At the GGA-PBEsol level, cubic ZrMoZn4 in F-43m, no. 216 shows a lowest optical phonon frequency at Γ (imaginary shown as negative) of 99.95 cm-1.
According to PET-MAD-S 1.6 (machine-learned potential), HfPt2Ga in P63/mmc (on the lattice of TiPt2Ga) has a lowest optical phonon frequency at Γ (imaginary shown as negative) of 64.19 cm-1.
At the r²SCAN level, fergusonite LaNbO4 in C2/c (+2% biaxial strain in the (010) plane) shows a lowest optical phonon frequency at Γ (imaginary shown as negative) of 104.4 cm-1, a mean clamped-ion dielectric constant of 4.371 and a directionally averaged long-wavelength refractive index of 2.091. In the lab, unstrained LaNbO4 (C2/c) shows a refractive index of 2.2 (at 589 nm, greatest principal value).
At the r²SCAN level, L21 VRu2Ga shows a lowest optical phonon frequency at Γ (imaginary shown as negative) of 191.6 cm-1.